Computed values

| Formula | System | Functional | Remark | Mean H-Co ICOHP (added H bonded to 1 Co and 1 Si) [eV] | Mean H-Co bond order ICOBI (added H bonded to 1 Co and 1 Si) | Mean H-Si ICOHP (added H bonded to 1 Co and 1 Si) [eV] | Mean H-Si bond order ICOBI (added H bonded to 1 Co and 1 Si) |
|---|---|---|---|---|---|---|---|
| initially bare CoSi2(111), ending in a Si-Co-Si trilayer, after adsorbing 12.8 H per nm² | 1.10 nm² surface cell | r²SCAN+rVV10 | from a provisional projection | -1.61 | 0.23 | -3.80 | 0.48 |